With r2SCAN ΔSCF on r2SCAN+rVV10 geometries, we obtain for a Hf atom (in C12H33HfN4; bonded to 4 N, and to 2 O of the surface) of reacted Hf(NEtMe)4 (turned into C12H33HfN4 (with H from the slab, on Hf and O)) on hydroxylated monoclinic HfO₂(1̄11) slab carrying 2.3 terminal OH groups, 2.3 bridging OH groups and 2.3 H₂O molecules per square nanometer of surface (coverage 0.76 per nm²) (remark: its lab check passed, but had no case like this; other products may be lower; less sure for a transition metal in a compound) a Hf 4f7/2 chemical shift referenced to the substrate's own Hf 4f7/2 line of -0.12 eV, an initial-state Hf 4f7/2 chemical shift referenced to the substrate signal of -0.09 eV and a final-state contribution to the Hf 4f7/2 core-level shift relative to the substrate peak of -0.03 eV. Calculations on a Hf atom (bonded to 4 O, and to F of the surface) of intact adsorbed Hf(OMe)4 on β-Si₃N₄(0001) surface with 6.0 F and 6.0 NH per nm² (coverage 0.67 per nm²) with r2SCAN ΔSCF on r2SCAN+rVV10 geometries (remark: not checked against measurements; at best metastable, as a reacted form is lower; less sure for a transition metal in a compound) yield a Hf 4f7/2 core-level shift relative to Hf bonded to 4 O in gas-phase Hf(OMe)4 of -0.14 eV, an initial-state part of the Hf 4f7/2 shift (relative to Hf bonded to 4 O in gaseous Hf(OMe)4) of 0.64 eV and a final-state (screening) part of the Hf 4f7/2 shift (relative to Hf bonded to 4 O in gaseous Hf(OMe)4) of -0.78 eV. With PBEsol ΔSCF on r2SCAN+rVV10 geometries, we obtain for a Hf atom (bonded to 4 O, and to O of the surface) of intact adsorbed Hf(OiPr)4 on OH-terminated amorphous SiO₂ (4.1 OH nm⁻²) (coverage 0.34 per nm²) (remark: not checked against measurements; one small patch, and a learned potential made the glass; the surface is metastable, as it has a lower form; at best metastable, as a reacted form is lower; less sure for a transition metal in a compound) a core-level Hf 4f7/2 binding-energy shift (relative to Hf bonded to 4 O in gaseous Hf(OiPr)4) of 0.15 eV. With r2SCAN ΔSCF on r2SCAN+rVV10 geometries, we obtain for a Hf atom (in a molecule with no bond to the surface; bonded to 4 N) of intact adsorbed Hf(NEtMe)4 on (0001)-oriented α-Al₂O₃ with its surface hydroxylated to 15.3 bridging OH per nm² (coverage 0.73 per nm²) (remark: not checked against measurements; less sure for a transition metal in a compound) a Hf 4f7/2 core-level shift with respect to Hf bound to 4 N in gas-phase TEMAH of -0.31 eV, an initial-state contribution to the Hf 4f7/2 core-level shift relative to Hf bonded to 4 N in gaseous Hf(NEtMe)4 of 0.36 eV and a core-hole screening contribution to the Hf 4f7/2 BE shift, referenced to Hf bonded to 4 N in gaseous tetrakis(ethylmethylamino)hafnium of -0.67 eV. With PBEsol ΔSCF on r2SCAN+rVV10 geometries, we obtain for a Hf atom (in Cl3Hf; bonded to 3 Cl, and to 2 O of the surface) of reacted HfCl4 (split into Cl3Hf (on O and W) and Cl (on W)) on p(2×1)-O/W(110) (0.5 ML, threefold hollow) (coverage 0.88 per nm²) (remark: not checked against measurements; other products may be lower; less sure for a transition metal in a compound) a XPS chemical shift of Hf 4f7/2 vs. Hf bonded to 4 Cl in HfCl₄(g) (adsorbate-free surface work function added) of -2.50 eV.